tetragonal zirconium tetrafluoride (I4$_{1}$/amd), Hf$_\text{Zr}$, 1 of 8 replaced / r²SCAN / ΔE$_{sub}$: -0.14 eV
cubic FeInF$_{3}$ (Pm-3m), Pb$_\text{In}$, 1 of 8 replaced / HSE / total spin magnetic moment of the cell: 31.76 Bohr magnetons / largest local spin magnetic moment μ$_{spin}$: 3.751 Bohr magnetons
Sr3Au2Pb4 (C2/m) / rVV10 / density of electronic states g(E) within roughly 0.4 eV on either side of the Fermi level: 0.412 states/eV per atom
tetragonal Nb$_{2}$TiCN$_{2}$ (I4/mmm), (110) facet, 4.3 Å thin film / HSE (remark: doubtful) / density of electronic states g(E) within roughly 0.2 eV on either side of the Fermi level: 0.370 states/eV per atom
monoclinic Ni$_{6}$PdCo$_{2}$ (C2/m) / r²SCAN / density of electronic states g(E) within roughly 0.4 eV on either side of the Fermi level: 1.034 states/eV per atom / spin polarisation near the Fermi level: -72.99 % / largest local spin magnetic moment μ$_{spin}$: 2.032 Bohr magnetons
tetragonal Ru$_{2}$LaSrSi$_{2}$ (P4mm), V$_\text{La}^{0}$, 24-atom supercell / r²SCAN / density of electronic states g(E) within roughly 0.4 eV on either side of the Fermi level: 0.488 states/eV per atom
rhombohedral V$_{2}$CS (R-3m), (11-20) facet, 4.6 Å thin film / HISS (remark: doubtful: this k-mesh is coarse for a metal) / vacuum work function: 4.25 eV
monoclinic Hf$_{2}$SSe$_{3}$ (P2/m), P$_\text{S}$, 1 of 4 replaced / rVV10 / ΔE$_{sub}$: 2.37 eV
tetragonal PtRhSr$_{2}$N (P4/mmm), P$_\text{N}$, 1 of 6 replaced / GAM (remark: doubtful: it includes the strain energy of another functional's geometry) / ΔE$_{sub}$: 0.24 eV
Cu2ZnSnS4 (Pmn21), Cd substituting for Zn, 1 in 4 / MACE-MPA-0 (machine-learned potential) / ΔE$_{sub}$: 0.41 eV
CrPd2Au (P4/mmm) / PBEsol+DMFT / largest long-lived d-shell local moment in the paramagnetic state: 4.302 Bohr magnetons / largest equal-time local magnetic moment of any d shell: 4.395 Bohr magnetons
tetragonal InRuZrSc (P4mm), (110) facet, 6.8 Å thin film / DFT-LDA (remark: doubtful: it includes the strain energy of another functional's geometry) / surface formation energy: 1.77 J m-2